Within PBEsol, Se substituting for Sb in CaCuSb (space group P63/mmc, hexagonal) (1 in 8) is found to have a substitution energy of -0.21 eV. As measured, FeB (Pnma) has a work function of 3.6 eV. the beta-FeB(001) surface (space group Pnma, orthorhombic) (7.9 Å film) was studied in PBEsol, where its work function equals 4.83 eV. Within r2SCAN, S substituting for N (site 1 of 5) in Ta5WCN5 (space group Pm, monoclinic) (1 in 10) is found to have a lattice constant a of 5.284 Å, a lattice constant b of 2.930 Å, a lattice constant c of 9.169 Å, a mean distance from the doped site to its 5 nearest neighbours of 2.345 Å and a change in volume per atom of 4.055 %. the ScHf2Zr4(11-20) surface (space group R-3m, rhombohedral) (6.4 Å film) was studied in PBEsol (remark: doubtful: this method may have relaxed the cell to another structure than the given one), where its density of states within about 0.2 eV of the Fermi level equals 1.425 states/eV per atom. A (010) slab of Ba2PtAuAl4 (about 8 Å thick (on the ordered crystal's own axes)) was studied in PBEsol, where its lattice constant a equals 7.343 Å, its lattice constant b equals 12.31 Å, its mean distance to the nearest neighbour equals 2.684 Å and its height between the outermost atoms equals 6.526 Å. Within PBEsol, a (0001) film of Co3Zn2Ge2 (about 13 Å thick (on the ordered crystal's own axes), with Ag for the outermost Zn) is found to have a work function of 4.01 eV. Y8RuCu2 (space group C2/m, monoclinic) was studied in r2SCAN+D3(BJ)-ATM, where its volume equals 25.4 Å³/atom. Within HSE06, Ti2Cu3 (space group I4/mmm) is found to have a net magnetic moment of 0.32 μB/atom.